Calculated properties

PET-MAD-S 1.6 (machine-learned potential) gives SnPd₄Ag (R3) a formation energy of -0.3 eV/atom.

vdW-DF3-opt2 gives Ga₂AsBi (I4̄2d) a formation energy of -0.1 eV/atom.

PET-OMat-S (machine-learned potential) predicts that Cd6NiPtAu4 (I4/mmm) has a formation energy of -0.2 eV/atom.

r2SCAN-L predicts that Ti2Sn2SSe7 (Cm) (remark: doubtful: it includes the strain energy of another functional's geometry) has a formation energy of -0.8 eV/atom.

optB88-vdW predicts that Sn₄ZrS₂Se₈ (Cm) (remark: doubtful: it includes the strain energy of another functional's geometry) has a formation energy of -0.5 eV/atom.

r2SCAN+SOC gives MoIr3Al2 (P4/mmm) a formation energy of -0.8 eV/atom.

LDA gives Ag5Cu3 (C2/m) (remark: doubtful: it includes the strain energy of another functional's geometry) a formation energy of 0.1 eV/atom.

PBEsol predicts that In₃PdRh₂Zr₃ (P6̄2m) has a formation energy of -0.7 eV/atom.

r2SCAN predicts that Pb₃CaO₂Po₂ (Imma) has a formation energy of -1.1 eV/atom.

HSE06 gives NiRh₂ (Pmmn) (remark: doubtful: it includes the strain energy of another functional's geometry) a formation energy of 0.0 eV/atom.

SevenNet-0 (machine-learned potential) gives Zr₂Hf₂Y₃LaO₁₄ (C2/m) a formation energy of -3.5 eV/atom.

BEEF-vdW predicts that PbSnO3 (R3c) has a formation energy of -1.5 eV/atom.

HSE06+D3(BJ) gives TaNb5C3Se6 (Cm) a formation energy of -0.9 eV/atom.

r2SCAN predicts that Mo₂V (C2/m) has a formation energy of -0.1 eV/atom.

r2SCAN predicts that Ni₂PtCoSiGe (Imm2) has a formation energy of -0.3 eV/atom.

HSE06 gives Al₂IrLa (R3m) (remark: doubtful: it includes the strain energy of another functional's geometry) a formation energy of -0.8 eV/atom.

HSE06 gives RbCsI₂Cl₁₂ (R3̄m) a formation energy of -0.6 eV/atom.

PBEsol gives HoNi2B2C (I4/mmm) a formation energy of -0.5 eV/atom.

BLYP predicts that Ba₆Zn₆Ge₃Sn₂Si (P6̄2m) (remark: doubtful: it includes the strain energy of another functional's geometry) has a formation energy of -0.6 eV/atom.

RPA@r2SCAN predicts that LiH3S2 (C2/m) has a formation energy of -0.5 eV/atom.

MACE-MPA-0 (machine-learned potential) predicts that AlRu₂LaO₆ (Pmn2₁) has a formation energy of -2.0 eV/atom.

PBEsol gives Sn₂CdPb₂S₅ (R3̄m) a formation energy of -0.5 eV/atom.

r2SCAN gives Au4In3Sb (Pmm2) a formation energy of -0.2 eV/atom.

BLYP gives GaIr₂Ti (I4/mmm) (remark: doubtful: it includes the strain energy of another functional's geometry) a formation energy of -0.7 eV/atom.

LDA gives BiCaLi (Pnma) (remark: doubtful: it includes the strain energy of another functional's geometry) a formation energy of -0.9 eV/atom.

HSE06 predicts that AgNaBeSiSe₄ (I4̄) has a formation energy of -0.7 eV/atom.

WC predicts that PdK₂Se₂ (Cmc2₁) (remark: doubtful: it includes the strain energy of another functional's geometry) has a formation energy of -0.9 eV/atom.

PET-OMat-S (machine-learned potential) gives Al₂Ga₂BAs₅ (R3m) a formation energy of -0.2 eV/atom.

PBEsol predicts that Al₂Ni₃Co₂ (C2/m) has a formation energy of -0.3 eV/atom.

MACE-MPA-0 (machine-learned potential) predicts that NaAg3ZrSe2S2 (Cmm2) has a formation energy of -0.7 eV/atom.

RPA@PBEsol gives Mn₆MoCr₃V₂ (I4mm) (remark: doubtful: it includes the strain energy of another functional's geometry) a formation energy of 0.0 eV/atom.

RPA@r2SCAN gives Ti₄PdNi₃ (Cm) (remark: doubtful: it includes the strain energy of another functional's geometry) a formation energy of -0.4 eV/atom.